Computed values

Task: estimate the r²SCAN+U+rVV10 result for K3PbMn2Cl9 (P-3m1).
Answer: magnetization M 0.00 Bohr magnetons per atom

Q: What does r²SCAN+rVV10 give for monoclinic Bi$_5$Ag$_2$Ca$_5$ (C2/m, No. 12)?
A: The average atomic basin volume of calcium from Bader analysis is 15.8 Å3, the average atomic basin volume of silver from Bader analysis is 25.0 Å3 and the average atomic basin volume of bismuth from Bader analysis is 44.2 Å3.